compound  symmetry  functional  formation energy [eV per atom]
Lu$_{7}$As$_{3}$Se$_{6}$  P$\bar{3}$1m  DFT (r2SCAN)  -1.94